DFT results

hydroxylated monoclinic HfO2(-111), with 2.3 terminal OH and 2.3 bridging OH per nm², O atom (in C9H21HfO3; bonded to C and Hf) of the adsorbed product of the step O-H* + Hf(OiPr)4 → O-Hf(OiPr)3* + iPrOH, coverage 0.76 per nm²
functional: r2SCAN+rVV10
remark: the product may have lower forms
bond length O-C: 1.41 Å
bond length O-Hf: 1.94 Å
height above the adsorbate-free surface's top heavy atom: 2.7 Å

c-silicon, Yᵢ defect, charge +2, spin 1/2, about C3v symmetry, nucleus: Si with 4 Si at 2.34 to 2.36 Å, 4.58 Å from the atom with the most spin, mean of 3 alike
functional: DD-PBE0 on HSE06 geometries
remark: rough, as it's sensitive to the k-mesh; the isotropic part lacks core polarization
isotropic ²⁹Si hyperfine coupling a: -11.6 MHz
axial ²⁹Si hyperfine coupling b (A∥ = a + 2b): -0.27 MHz

a-SiO₂ with a Si-CH₃ coverage of 4.1 nm⁻², (cyclopentadienyl)tris(dimethylamido)hafnium adsorbed, 1.45 nm² of surface per supercell
functional: ωB97M-V//r2SCAN+rVV10
remark: not checked against measurements; one patch of a glass that a learned potential made; the slab may have a lower form
molecular adsorption energy (negative if bound): -0.85 eV

an isolated pair of neutral He and Os atoms, lowest electronic state found, spin-unrestricted
functional: scalar-relativistic ωB97M-V
remark: unlike r2SCAN's
net number of unpaired spins (0.35 Å apart): 2
net number of unpaired spins (0.4 Å apart): 2
net number of unpaired spins (0.45 Å apart): 2
net number of unpaired spins (0.5 Å apart): 2
net number of unpaired spins (0.6 Å apart): 2
net number of unpaired spins (0.7 Å apart): 2

single O₂ molecule in an interstitial position in low-density (5.24 g/cm³) amorphous InGaZnO₄, void-adjacent site where it sits as triplet O₂ in charge state 0, neither O bonded to a metal
functional: HSE06 (relaxed in HSE06)
remark: a learned potential made the glass; not checked against measurements, and a related check on crystals missed; one site in one model
transition level below conduction band (-1/-2): 0.73 eV

bare Ru(0001), reaction WF4* → WF3* + F* (further dissociation; following WF6 → WF5* + F* and then WF5* → WF4* + F*; the grafted W is bonded to three Ru of the surface), 1.01 nm² cell
functional: r2SCAN+rVV10
remark: not checked against measurements
reaction energy: 0.89 eV
reaction energy (to the product, at the best site found): 0.67 eV

bare Mo(110), reaction [C5H7O2]* + Mo(NtBu)2(NMe2)2 → NMe2* + [C5H7O2]Mo(NtBu)2(NMe2)* (Mo(NtBu)2(NMe2)2 = bis(tert-butylimido)bis(dimethylamido)molybdenum) at a full inhibitor layer of acetylacetone (enol) (bound by Hacac → C5H7O2* + ½ H2; 3.3 per nm²), less one molecule per cell,, 1.54 nm² cell
functional: optB88-vdW//r2SCAN+rVV10
remark: not checked against measurements; from a constrained structure, not a true saddle
transition-state energy (relative to the separated reactants): 1.09 eV
activation barrier (from the adsorbed state): 2.22 eV

amorphous InGaZnO_x (In/Ga/Zn molar ratio 1/1/4), Zn atom (bonded to 4 O; 3.08 Å from the defect) at an O vacancy (charge +2; the missing O was bonded to 2 Ga and 1 Zn; nearest metals Zn at 2.6 Å, Ga at 3.0 Å, Zn at 3.1 Å, Ga at 3.1 Å and In at 3.1 Å)
functional: r2SCAN
remark: not checked against measurements; a learned potential made the glass; includes a lasting rearrangement of the glass; without the cell's charged background, about 0.2 eV higher per unit of positive charge; with the core hole its sign may differ
initial-state Zn 1s binding-energy shift (relative to its element's mean in the defect-free film): 0.11 eV
initial-state Zn 1s binding-energy shift (relative to the same atom without the defect): -0.10 eV

beta-Si3N4 [P63/m], B on Si's site next to Hf on Si's site, charge 0, C1 but nearly Cs symmetry, local vibrational mode: the 3rd highest of 3, mostly of atoms other than the defect's B, in a phonon gap
functional: HSE06 at r2SCAN's lattice
remark: its lab check passed, but had no case like this; may lie within the host's longitudinal optical band
harmonic wavenumber: 760 cm-1